{"formula": "NaLiThN2", "sg": "P-3m1", "xc": "r²SCAN", "formation enthalpy [eV per atom]": -1.0}
{"formula": "TiCoH3", "sg": "#63", "xc": "GGA-PBEsol", "volume per atom [Å3/atom]": 7}
{"formula": "AgNi2F6", "sg": "#14", "xc": "r2SCAN+U", "magnetic moment [Bohr magnetons per atom]": 0.0}
{"formula": "YGa3Al4O12", "sg": "#59", "case": "no spin", "xc": "r²SCAN", "calculated band gap [eV]": 4.2}
{"formula": "LiCrGeO4", "sg": "#62", "xc": "r2SCAN+U", "calculated band gap [eV]": 2.9}
{"formula": "lead hexaboride", "sg": "#221", "xc": "r²SCAN", "magnetic moment [Bohr magnetons per atom]": 0.0}
{"formula": "NaLi2Pb", "sg": "Fm-3m", "xc": "r²SCAN", "formation enthalpy [eV per atom]": -0.3}
{"formula": "KUOsO6", "sg": "#129", "xc": "r²SCAN", "formation enthalpy [eV per atom]": -2.2}
{"formula": "NaNiCl4", "sg": "#43", "xc": "r²SCAN", "density [g cm⁻³]": 2.75, "decomposition energy (negative if stable) [meV/atom]": 144, "crystal binding energy relative to isolated atoms [eV per atom]": 2.93}
{"formula": "RbPtAuS2", "sg": "#12", "xc": "HSE06", "calculated minimum direct energy gap [eV]": 2.85}
{"formula": "CaPbTe2", "sg": "#123", "xc": "HSE06", "calculated band gap [eV]": 1.4}
{"formula": "Mg4Rh7As6", "sg": "#229", "xc": "r²SCAN", "density [g cm⁻³]": 7.96, "decomposition energy (negative if stable) [meV/atom]": -74, "crystal binding energy relative to isolated atoms [eV per atom]": 4.36, "total DOS at the Fermi energy [per eV per atom]": 0.33}